DFT results

Within r2SCAN meta-GGA, Ba6NiPtAu2 (space group R3) is found to have an electrons per atom (filled shells, Ba 5p) of 6.0, a band centre from the Fermi level (filled shells, Ba 5p) of -14.16 eV, an electrons per atom (filled shells, Ni 3d) of 9.2, a band centre from the Fermi level (filled shells, Ni 3d) of -1.15 eV, an electrons per atom (filled shells, Pt 5d) of 9.5 and a band centre from the Fermi level (filled shells, Pt 5d) of -2.81 eV.